compound & space group & case & observed & method & remark & result \\
\hline
CdSn3O4 & P4mm & - & - & MACE-MPA-0+D3(BJ) (machine-learned potential) & without LO-TO splitting & highest optical phonon frequency at Γ 483 cm-1 \\
O$_{4}$Pb$_{3}$Sn & I4mm & +2.4% biaxial strain in the (001) plane & - & SCAN & - & electron band mass 0.30 m_e \\
Au$_{2}$MgS$_{4}$Si & Pmn2$_{1}$ & - & - & DFT (PBE) & - & electron band mass 0.54 m_e \\
O$_{7}$Pb$_{3}$Zr$_{2}$ & I4/mmm & - & - & SevenNet-0 (machine-learned potential) & - & lowest optical phonon frequency at Γ (imaginary shown as negative) -114.9 cm-1 \\
anti-Ruddlesden–Popper Bi$_{2}$Ca$_{4}$O & - & - & - & PBE+D3(BJ) & - & computed energy gap 0.7 eV \\
Li3SbTe4 & P-43m & - & - & r2SCAN meta-GGA & - & atomic volume 39 Å3/atom \\
Al$_{2}$CoCu & Cmmm & - & - & SevenNet-l3i5 (machine-learned potential) & - & E$_{f}$ -0.3 eV atom⁻¹ \\
2H-elemental silicon & - & - & Si (Fd-3m): bulk modulus 97.8 GPa (single crystal, 293 K, from single-crystal elastic constants) & DFT (PBEsol) & - & bulk elastic modulus 94 GPa \\
Cl$_{3}$Cr$_{2}$F$_{3}$ & - & nanosheet, +2.4% uniaxial strain in its plane, at right angles to a shortest lattice vector & - & DFT (PBEsol) & - & net magnetization 0.8 μB/atom \\
In$_{2}$LaNi & Cmcm & - & - & DFT (PBE) & - & a 4.478 angstrom; unit cell dimension b 17.26 angstrom; c 9.783 angstrom \\
BiSbSe$_{4}$Sn & - & nanosheet & - & DFT (PBEsol) & - & ionisation energy 5.4 eV \\
Ag3Cu3Sn2 & Pmm2 & at 2.5 GPa & - & DFT (PBEsol) & - & maximum first-shell bond length around silver 2.985 angstrom; relative change in volume ΔV/V$_{0}$ -2.074 % \\
Pt$_{3}$S$_{2}$Se$_{4}$ & C2/m & - & - & PBE+D3(BJ) & - & a 6.417 angstrom; unit cell dimension b 11.12 angstrom; c 4.812 angstrom; calculated density 9.340 g/cm3; mean distance to the closest neighbouring atom 2.458 angstrom; conventional unit cell angle β 90.36 deg \\
AgPt$_{3}$ & Cmmm & - & - & r2SCAN meta-GGA & doubtful & ⟨v$_{F}$⟩ 4.964 10⁵ m/s \\
ordered Mg$_{0.5}$Zn$_{0.5}$F$_{2}$ & Cmmm & -2.25% biaxial strain in the (001) plane, other dimensions held & - & DFT-LDA & - & mean distance to the closest neighbouring atom 1.925 angstrom; minimum first-shell distance around Mg 1.904 angstrom; maximum first-shell bond length around magnesium 1.956 angstrom \\
Al$_{2}$Ni & P$\bar{3}$m1 & - & - & r2SCAN meta-GGA & - & average DOS within approximately ±0.2 eV of the Fermi level 0.374 states/eV per atom \\